Simulation summary

At the r²SCAN ΔSCF on r²SCAN+rVV10 geometries level, a surface Ir atom (bonded to 9 Ir, and to Cl of the adsorbate; 0.1 Å above the adsorbate-free surface's top heavy atom; one of 3 alike) beside intact adsorbed GeCl4 on bare Ir(111) (coverage 0.98 per nm²) (remark: its lab check passed, but had no case like this; partly dissociated, with a bond stretched by over 18%; at best metastable, as a reacted form is lower) shows a BE(Ir 4f7/2) relative to the Fermi edge with single-line experimental calibration of 60.63 eV, an Ir 4f7/2 relative binding energy (substrate line set to zero) of -0.18 eV, an Ir 4f7/2 BE shift from the substrate line (initial-state part only) of -0.25 eV and a final-state (screening) contribution to the Ir 4f7/2 binding energy shift from the substrate line of 0.07 eV.